DFT results

Formula; System; Method; Remark; Fermi level above the conduction band edge (undoped host with as many electrons in rigid bands) [eV]; Density of states at the Fermi level (undoped host with as many electrons in rigid bands) [per eV per cm³]
Se-substituted GaSb (F-43m, Sb-site dopant fraction 6.25%, dopant concentration 1.1×10²¹ cm⁻³); without spin-orbit coupling, r2SCAN+rVV10 cell size and shape kept as before doping, periodically spaced neutral dopants; LAK on r²SCAN geometries; not checked against measurements; 0.571; 6.7e+21
Se-substituted BAs (F-43m, As-site dopant fraction 6.25%, dopant concentration 2.3×10²¹ cm⁻³); neutral dopants in a periodic supercell, undoped r2SCAN lattice parameters, without SOC; TASK on r²SCAN geometries; not checked against measurements; 0.464; 8.9e+21